{"compound": "gas-phase dissociative electron attachment e⁻ + CoCl2(SMe2) → CoCl2⁻ + Me2S", "method": "PBE0-D3(BJ)//ωB97X-D3(BJ)", "remark": "not checked against measurements", "minimum energy thermochemically required for the reaction at 0 K [eV]": -1.36}
{"compound": "Mo Σ5 (001) twist GB (bcc) with F", "system": "0.99 nm² per solute atom", "method": "DFT (r2SCAN)", "remark": "this method missed its lab check", "E_seg at the most favorable segregation site, relative to a substitutional site in bulk Mo (negative if bound) [eV]": -2.46}
{"compound": "clean W(110) surface", "system": "reaction C5H7O2* + NH3 → Hacac + NH2* at a full inhibitor layer of acetylacetone (enol) (bound by Hacac → C5H7O2* + ½ H2; 2.7 per nm²), supercell area of 1.48 nm²", "method": "r2SCAN+rVV10", "H–O separation at the saddle point for the bond that forms [Å]": 1.23, "N–H separation at the saddle point for the bond that breaks [Å]": 1.29, "C-W interatomic distance at the TS geometry (min. of 4 bonds broken in the reaction) [Å]": 2.14, "longest of the 4 scissile C–W bond lengths in the TS geometry [Å]": 2.48, "O-W interatomic distance at the TS geometry (min. of 5 bonds broken in the reaction) [Å]": 2.07, "longest of the 5 scissile O–W bond lengths in the TS geometry [Å]": 2.81}
{"compound": "monoclinic ZrO₂", "space_group": "P2₁/c", "system": "H interstitial neighboring Zr-site Si, charge +1, atom: Zr with 7 O at 2.03 to 2.52 Å, 3.1 Å from the defect", "method": "DFT (r2SCAN)", "ground-state Bader charge of Zr [e]": 2.67, "shift in the QTAIM atomic charge of Zr from its value in the defect-free crystal [e]": 0.01}
{"compound": "gas-phase dissociation HfMeF → HfMe + F", "method": "CCSD(T)//ωB97X-D3(BJ)", "remark": "not checked against measurements; the spin-orbit correction may lower a closed shell slightly too much", "D_0 [eV]": 6.90}
{"compound": "glassy In₂O₃", "system": "O atom (bonded to 4 In; to 3 In without the defect; 3.98 Å from the defect) at interstitial H (charge -1; as a hydroxyl; nearest metals In at 2.6 Å, In at 2.6 Å, In at 2.8 Å, In at 2.9 Å and In at 3.0 Å)", "method": "DFT (r2SCAN)", "remark": "such values missed their lab check; a learned potential made the glass; it may ionize in a larger cell; metals trap two of the electrons, and in HSE06 such forms are almost never as stable as charge +1; includes a lasting rearrangement of the glass", "¹⁷O quadrupole coupling constant (C_Q) [MHz]": -2.96, "EFG asymmetry parameter η": 0.41}
{"compound": "Al₅La₄Br₂", "space_group": "Cmmm", "system": "at the r2SCAN equilibrium geometry, lattice constants ordered c < a < b", "method": "r2SCAN + Boltzmann transport with a constant relaxation time", "remark": "this method missed its lab check on Hall coefficients for a constant mean free path; so anisotropic that a polycrystal's value can lie far from the mean", "weak-field ordinary Hall coefficient at 295 K with the magnetic field along the a axis [×10⁻¹⁰ m³/C]": -14.0, "ordinary low-field Hall coefficient R_H for B ∥ b at 295 K (negative for electrons) [×10⁻¹⁰ m³/C]": -14.2, "ordinary Hall resistivity per unit field ρ_H/B at 295 K for weak B along c (negative for electron-like conduction) [×10⁻¹⁰ m³/C]": -7.80, "direction-averaged ordinary low-field Hall coefficient R_H at 295 K (negative for electrons) [×10⁻¹⁰ m³/C]": -12.0}
{"compound": "fragmentation of a free OsI molecule into the Os⁻ anion and atomic iodine upon electron capture", "method": "r2SCAN-D4//ωB97X-D3(BJ)", "remark": "not checked against measurements; an electronic state is unsure", "minimum energy thermochemically required for the reaction at 0 K [eV]": 1.62}
{"compound": "amorphous ternary oxide containing indium and gallium in a mole ratio of 1 to 2", "system": "Ga atom (bonded to 4 O at 1.80 to 1.86 Å), quenched sample no. 1, free of defects", "method": "LAK on r2SCAN geometries", "remark": "such values missed their lab check; a learned potential made the glass", "⁷¹Ga C_Q [MHz]": 19.6}
{"compound": "layer of sulfur (7.1 atoms/nm²) sandwiched between two (110) surfaces of C11b-type MoSi₂", "system": "written bottom/top, parallel close-packed rows", "method": "LAK + Landauer transport", "remark": "the same calculation in r2SCAN missed its lab check on sharp joins of pure metals; an idealized interface; sensitive to the cell, as the crystal has few channels", "specific resistance [fΩ m²]": 10.9, "average reflection probability R [%]": 53.2, "areal Landauer conductance [×10¹⁵ S/m²]": 0.04874}
{"compound": "the second intermediate in the aqueous cleavage of the Ge-Si bond of Ge(OSiH3)2(SiH3)-SiH3 (a cluster model of SiGe under its native oxide) by F⁻", "system": "3 further explicit waters, etchant at 1 mol/L, associative path; at this point: with the bond broken and a new group on the center", "method": "ωB97M-V/SMD//B3LYP-D4", "IAO charge on the central Ge atom [e]": 1.31, "charge of the departing Si atom in the intrinsic atomic orbital basis [e]": -0.26, "new-bond Ge–F Wiberg index": 0.44}
{"compound": "fluorinated α-Al₂O₃(0001) (15.3 bridging F nm⁻²) after exchange of 2.2 O nm⁻² for 2 F apiece", "system": "reaction O(surface) + 2 HF(g) → 2 F(surface) + H2O(g), cell area 1.37 nm²", "method": "r2SCAN+rVV10", "remark": "not checked against measurements; a rebuilt layer, which a real surface needn't reach", "mean ΔE_rxn from zero up to this coverage [eV]": -0.62, "mean ΔE_rxn from 1.5 nm⁻² up to this coverage [eV]": -1.52}
{"compound": "gaseous MnH(CO)3⁻", "system": "anion of: tricarbonylhydridomanganese", "method": "ωB97M-V//ωB97X-D3(BJ)", "remark": "spin-contaminated", "GS spin multiplicity": 2}
{"compound": "decomposition of adsorbed CH₂C(CH₂)CO to adsorbed CH₂CCH₂ and adsorbed CO on the Ru(101̄1) surface", "method": "harmonic transition-state theory on rev-vdW-DF2", "remark": "this method missed its lab check on barriers", "decadic logarithm of the forward rate coefficient in s⁻¹ at 200 °C": 8.6, "decadic logarithm of the forward rate coefficient in s⁻¹ at 300 °C": 9.6, "decadic logarithm of the forward rate coefficient in s⁻¹ at 400 °C": 10.2, "log10 of the reverse rate constant in s⁻¹ at 300 °C, per site at unit coverages": 1.8}
{"compound": "gas-phase dissociation PCl2(OiPr) → PCl(OiPr) + Cl", "method": "ωB97M-V//ωB97X-D3(BJ)", "remark": "not checked against measurements", "D_0 [eV]": 3.64}
{"compound": "α-In₂Se₃ homobilayer in the AbBcA BaCcB configuration with both tetrahedrally coordinated sides at the outer surfaces", "system": "layers pressed together at 8 GPa, registry given from bottom to top, anions as capital letters", "method": "HSE06-D3(BJ) on r2SCAN+rVV10 geometries", "remark": "not checked against measurements; a layer's own planes slip at some shifts, so it may keep its form only by symmetry; the stacking is a saddle in r2SCAN+rVV10 once the layers' own planes may shear", "potential step ΔV (upper minus lower vacuum) [mV]": 55.9}